DFT results

According to r²SCAN+rVV10, Ti₅MoCu₂ (P4mm, no. 99) has a formation energy per atom of -0.06 eV atom⁻¹.